At the r2SCAN on r2SCAN+rVV10 geometries level, a C atom (in C4H8O; bonded to 3 H and C) of reacted butanal (turned into C4H9O2 (with OH from the slab, on Si)) on α-cristobalite SiO₂ (101) with silanol number αOH = 4.9 nm⁻² (single silanols) (surface coverage 0.61 nm⁻²) (remark: other products may be lower) shows a Bader charge on C in the ground state of 0.02 e, a Q_Bader of C (final state, incl. core-hole charge) of -1.09 e and an adsorbate Bader electron gain in the core-hole state (overstates charge transfer) of 0.06.
According to r2SCAN on r2SCAN+rVV10 geometries, a C atom (in C6H15HfN2; bonded to 3 H and C; C-C 1.53 Å) of the adsorbed product of the step O-Hf(NEtMe)3* → O-Hf(NEtMe)(NMeCHMe)* + HNEtMe (earlier: Hf(NEtMe)4 binds at O-H and loses NEtMe as HNEtMe) on hydroxylated m-HfO₂(1̄11) with terminal and bridging OH coverages of 2.3 and 2.3 nm⁻² (surface coverage 0.76 nm⁻²) (remark: the product may have lower forms) has a Bader charge on C in the ground state of -0.02 e, a Q_Bader of C (final state, incl. core-hole charge) of -1.11 e and an adsorbate Bader electron gain in the core-hole state (overstates charge transfer) of 0.17.
At the r2SCAN on r2SCAN+rVV10 geometries level, a C atom (in CF; bonded to F, and to N and Al of the surface) of reacted CF2 (split into CF (on Al and N) and F (on Al)) on clean (101̄0) surface of AlN (surface coverage 1.08 nm⁻²) (remark: other products may be lower; less sure, as electrons probably drifted into a level that the hole pulls down) shows a Q_Bader of C (final state, incl. core-hole charge) of 0.02 e and an adsorbate Bader electron gain in the core-hole state (overstates charge transfer) of 1.44.
At the r2SCAN on r2SCAN+rVV10 geometries level, a C atom (bonded to H and 2 C, and to Al of the surface) of intact adsorbed thiophene on pristine (0001) facet of α-phase Al₂O₃ (surface coverage 0.73 nm⁻²) shows a Bader charge on C in the ground state of -0.20 e, a Q_Bader of C (final state, incl. core-hole charge) of -1.36 e and an adsorbate Bader electron gain in the core-hole state (overstates charge transfer) of 0.11.
At the r2SCAN on r2SCAN+rVV10 geometries level, a C atom (in C2HF3O2; bonded to 3 F and C) of reacted CF3COOH (inserted into a surface Si-Si bond) on Si(100)-(2×1):Cl with Cl–Si–Si–Cl dimers (surface coverage 0.85 nm⁻²) (remark: other products may be lower; less sure, as electrons probably drifted into a level that the hole pulls down) shows a Q_Bader of C (final state, incl. core-hole charge) of 0.90 e and an adsorbate Bader electron gain in the core-hole state (overstates charge transfer) of 0.24.
At the r2SCAN on r2SCAN+rVV10 geometries level, a C atom (bonded to 3 F and C; C-F 1.35 Å, C-C 1.52 Å) of intact adsorbed hexafluoroacetylacetone (enol) on Ru(0001) (clean surface) (surface coverage 0.99 nm⁻²) shows a Bader charge on C in the ground state of 1.80 e, a Q_Bader of C (final state, incl. core-hole charge) of 0.82 e and an adsorbate Bader electron gain in the core-hole state (overstates charge transfer) of 0.66.
According to r2SCAN on r2SCAN+rVV10 geometries, a C atom (bonded to O and Ru, and to 3 Mo of the surface; one of 3 alike) of intact adsorbed tricarbonyl(1,3-cyclohexadiene)ruthenium on Mo(110) (clean surface) (surface coverage 0.89 nm⁻²) has a Bader charge on C in the ground state of -0.07 e, a Q_Bader of C (final state, incl. core-hole charge) of -0.64 e, an adsorbate Bader electron gain in the core-hole state (overstates charge transfer) of 1.03 and an initial-state C 1s CLS range over like atoms (max − min) of 0.11 eV.
At the DFT (r2SCAN) level, a substitutional zirconium impurity at the silicon site in 4H-SiC (4H polytype, charge 0, on the Si site with 4 C at 1.88 to 1.89 Å, atom: C with 4 Si at 1.91 to 1.93 Å and 1 Zr at 3.01 Å, 3.0 Å from the defect) shows a ground-state Bader charge of C of -2.71 e and a Bader charge difference Δq of C (defective minus pristine crystal) of 0.02 e.
At the r2SCAN on r2SCAN+rVV10 geometries level, a C atom (in C4O4W; bonded to O and W; one of 3 alike) of reacted W(CO)6 (split into C4O4W (on Ir and O) and 2 × CO (on Ir)) on Ir(111) surface with a 1/4 ML (2×2) oxygen overlayer in fcc hollow sites (surface coverage 0.98 nm⁻²) (remark: other products may be lower) shows a Bader charge on C in the ground state of 0.88 e, a Q_Bader of C (final state, incl. core-hole charge) of 0.25 e, an adsorbate Bader electron gain in the core-hole state (overstates charge transfer) of 0.92 and an initial-state C 1s CLS range over like atoms (max − min) of 0.18 eV.